Simulation summary

Task: estimate the harmonic transition-state theory on RPBE//rev-vdW-DF2 result for dissociation of adsorbed CN into C* and N* on Ru(0001) (remark: the barrier may be too low, as DFT didn't follow the whole path).
Answer: log10 of the forward rate coefficient in s⁻¹ at 200 °C -2.3, log10 of the forward rate coefficient in s⁻¹ at 300 °C 0.3, log10 of the forward rate coefficient in s⁻¹ at 400 °C 2.2 and log10 of the site-normalized backward rate constant in s⁻¹ at unit coverages, 300 °C -5.8

Q: What does harmonic transition-state theory on r2SCAN+rVV10//rev-vdW-DF2 give for the surface reaction MoO$_2$F$_2$(ads) + Al(ads) → MoO$_2$F(ads) + AlF(ads) on Mo(110) (remark: the same calculation in rev-vdW-DF2 missed its lab check on barriers)?
A: The log10 of the forward rate constant in s⁻¹ at 200 °C, per site at unit coverages is 11.4, the log10 of the forward rate constant in s⁻¹ at 300 °C, per site at unit coverages is 11.6, the log10 of the forward rate constant in s⁻¹ at 400 °C, per site at unit coverages is 11.7 and the log10 of the site-normalized backward rate constant in s⁻¹ at unit coverages, 300 °C is 1.7.